DFT results

Formula, Symmetry, Theory, Volume-normalized absorption cross section of a small nanosphere in water (400–700 nm) [μm²/μm³], Volume-normalized absorption cross section of a small nanosphere in water (700–1350 nm) [μm²/μm³]
Sr4CdTl3, I4/mmm, r²SCAN, 35, 5.3
ZnAgRh₂Ba₄, P6̄m2, r2SCAN+rVV10, 23, 10
SrAg5In7, Imm2, r²SCAN, 11, 2.5
ZrYB₄, Immm, r²SCAN, 13, 10
AuAg₂Ca₈, C2/m, r²SCAN, 70, 5.2
Tl₃HgSr₄, I4/mmm, r²SCAN, 36, 4.8
NiNbHf₂, P4/mmm, r²SCAN, 17, 3.4
Ag₃Pt₂Sc₄, P3̄m1, r²SCAN, 27, 5.2
Ru₂Sr₂As₂N, C2/m, r²SCAN, 17, 6.3
NbGe2, P6222, r²SCAN, 7.6, 3.1
BiInBa₂Sb, P2₁/m, r2SCAN+rVV10, 13, 5.8
Y2Pt4Zn5, Fmmm, r²SCAN, 20, 5.0
CaLa2Bi2, P4/mbm, r2SCAN+rVV10, 12, 5.6
Ni₄CaAsP₂, P4/mmm, r²SCAN, 20, 9.0
Al₃MoTi₂, Cmmm, r²SCAN, 14, 5.2
MoZr₂B₆, P6/mmm, r²SCAN, 17, 5.8
In₅IrCa, P4/mmm, r²SCAN, 16, 4.0
SrNi2GeP, I4mm, r²SCAN, 25, 7.8
Ir₂RhZr₄, R3̄m, r²SCAN, 15, 6.2
Pt₂SrSb₂, C2/m, r²SCAN, 21, 7.3
Co₂MnV, P4/mmm, r²SCAN, 9.2, 3.2
ZnKRb₂F₆, I4/m, r²SCAN, 12, 4.4
AlZn₃Ba₂Ge₄, P4̄m2, r²SCAN, 11, 5.9
CuPt₃Y₂Ge₄, P4̄m2, r²SCAN, 21, 6.7
ThCr2Si2-type Ir₂TbSi₂, -, r²SCAN, 18, 5.3
Pd₈CaBaB₂, P6/mmm, r²SCAN, 17, 6.3
YMg11Rh, C2/m, r²SCAN, 15, 4.3
In₃AuYb₃Ge₂, P6̄2m, r²SCAN, 12, 3.6
CuPt₂Ba₂, Immm, r²SCAN, 16, 6.1
Zn₅AuPd₂, I4/mmm, r²SCAN, 25, 1.5
RhYBC, P4/nmm, r²SCAN, 21, 6.9
IrY₆Se₅, C2/m, r²SCAN, 14, 9.8